Computed values

compound & symmetry & method & average volume per atom [A^3/atom] \\
\hline
Ir₂Cu₄Al₉ & P3̄m1 & SevenNet-0 (machine-learned potential) & 15.4 \\